Simulation summary

zinc-blende GaAs (space group F-43m), -3% uniaxial strain along [001], other dimensions held
functional: PBE
remark: doubtful: the gap is so narrow that the bands may be inverted
directional harmonic mean hole mass ⟨1/mh*⟩⁻¹: 0.044 m0
measured: unstrained GaAs (F-43m): hole mass 0.5 m_e (298 K)

SnSiO4 (space group Cmmm, orthorhombic), [001]–[010] shear strain: +2.25%
functional: rigid-ion Morse (force field)
strain energy Es: 0.598 meV per atom
shear stress τ: 0.925 GPa

LiZn2InTe4 (space group I-42m), at 0.5 GPa
functional: PBE
electron band mass: 0.13 m0

NbReS2Se2 (space group R3m)
functional: PBE+D3(BJ)
formation energy per atom: -0.66 eV per atom

Co3Ni2Si10 (space group C2/m), +2.4% biaxial strain in the (001) plane, other dimensions held
functional: PBE
nearest-neighbor distance averaged over all atoms: 2.339 Å
minimum distance from Ni to its nearest neighbors: 2.370 Å
maximum distance from Ni to its first-shell neighbors: 2.395 Å

GaAlN2 (space group R3m, rhombohedral), [11-20]–[1-100] shear strain: +6.75%
functional: PBEsol
nearest-neighbor distance averaged over all atoms: 1.895 Å
minimum distance from N to its nearest neighbors: 1.888 Å
maximum distance from N to its first-shell neighbors: 1.956 Å

Ti4GeSi7 (space group C2, monoclinic)
functional: PBEsol
electronic DOS in a window of about ±0.4 eV centered on the Fermi energy: 0.367 states/eV per atom

TaCrN2 (space group P3m1, trigonal), ferromagnetic (10-11) sheets with alternating magnetization
functional: PBEsol
total magnetic moment per atom: 0.00 μB/atom

TiVMnCo (space group P4mm, tetragonal)
functional: PBEsol
electronic DOS in a window of about ±0.2 eV centered on the Fermi energy: 0.911 states/eV per atom
Fermi velocity averaged over the Fermi surface: 2.303 10⁵ m/s
spin polarisation in the vicinity of the Fermi level: 36.83 %
maximum local spin moment: 0.640 μ_B

Sc2BiAlO6 (space group R3), +2.25% shear strain between [11-20] and [0001]
functional: r2SCANh
calculated minimum vertical band gap: 3.643 eV

CaPbZr2O6 (space group Pmm2, orthorhombic)
functional: SevenNet-l3i5 (machine-learned potential)
wavenumber of the lowest-lying optical phonon at the Brillouin zone centre (negative if imaginary): 46.43 1/cm

Mo4S7Se (space group R3m, rhombohedral), with the lattice vectors of Sn4S7Se
functional: PBEsol
total magnetic moment per atom: 0.15 μB/atom